Computed values

Crystal  Symmetry  System  Functional  Remark  Result
Ru7RhNi2  P3m1  -  WC  -  density of states N(E) averaged over approximately E_F ± 0.2 eV 1.002 states/eV per atom
CuNi5Mn2  I4/mmm  -  r²SCAN  -  density of states N(E) averaged over approximately E_F ± 0.2 eV 0.627 states/eV per atom; spin polarization around the Fermi energy -47.25 %; max. atomic spin moment m_s 3.664 Bohr magnetons
TiPtPb  F-43m  -  PBEsol+DMFT  -  largest local d moment surviving at long times in the paramagnet 0.000 Bohr magnetons; max. d-shell μ_inst 1.608 Bohr magnetons
corundum-type Mg4Ta2O9  P-3c1  ε_biax = +3% in the (11-20) plane  GGA-PBEsol  -  harmonic average of the effective mass of holes over crystal directions 1.168 m_e; total energy per atom referenced to zero strain 15.90 meV atom⁻¹; direction-averaged in-plane stress σ_ip (positive for tension) 7.838 GPa
PuRh2Si2  I4/mmm  ε_biax = +1% in the (100) plane  MACE-MPA-0 (machine-learned potential)  not the ground state  atomic volume 17.0 Å^3/atom
Mg2Zn3Se2O3  P1  -  GGA-PBEsol  -  heat of formation -1.43 eV/atom
C8H6O4  P-1  4 GPa  rVV10  -  calculated direct band gap 2.454 eV
Ti2FeCoSb2  R3m  -  r²SCAN  doubtful  cell length a 4.174 Å; unit cell dimension c 20.61 Å; calculated density 7.271 g/cm^3; mean NN distance 2.549 Å
Ba3FeSn2O9  P-3m1  +1.6% axial strain in the [11-20] direction  HSE  -  magnetic moment per atom 0.27 μB/atom
WIr2Ga  P4/mmm  -  GGA-PBEsol  -  heat of formation -0.39 eV/atom
Al4NP2As  P3m1  -  GFN1-xTB (tight binding)  -  atomic volume 19.3 Å^3/atom
Br3F  Cmc2_1  4 GPa  GLLB-SC  -  harmonic average of the effective mass of holes over crystal directions 1.707 m_e
Fe2Co3Pt  P-3m1  -1.2% axial strain in the [0001] direction  PET-OMat-S (machine-learned potential)  -  total energy per atom referenced to zero strain 1.742 meV atom⁻¹; axial stress under uniaxial loading (tensile positive) -3.973 GPa
AgCu3  C2/m  ε_biax = +2.4% in the (001) plane  WC  -  density of states N(E) averaged over approximately E_F ± 0.2 eV 0.314 states/eV per atom; Fermi velocity averaged over the Fermi surface 9.766 10⁵ m/s
Mo5S6  P-31c  -  PET-OMat-S (machine-learned potential)  -  heat of formation -0.45 eV/atom
VAu3  Pm-3m  -  HSE  -  bulk modulus B_0 131 GPa